formula; system; theory; remark; stable charge state at the VBM of Al0.25Ga0.75N [e]; charge state with the lowest formation energy for E_F at the CBM of Al0.25Ga0.75N [e]
an N dangling bond (backed by three Ga) with added F near the interface of Si3N4 on the polar faces of Al0.25Ga0.75N; 1.0 Å into the Al0.25Ga0.75N from interface 2, the N face, (000-1), of Al0.25Ga0.75N against Si3N4; r²SCAN; "one site in one model; shallow levels aren't counted; a lower structure may be missing; the passivant doesn't stay bonded at the defect; the defect moves or rebonds away from this site; a nearby site is lower; a lower state of another sort isn't counted; its depth differs with its charge"; 0.00; -2
substitutional S replacing the dangling-bond N of the Ga3 back-bonded site near a SiO2–polar Al0.25Ga0.75N interface; d = 1.1 Å into Al0.25Ga0.75N, interface 2: N-polar Al0.25Ga0.75N(000-1)/SiO2; HISS; "one site in one model; shallow levels aren't counted; the carrier is trapped on other atoms nearby"; 2; 0.00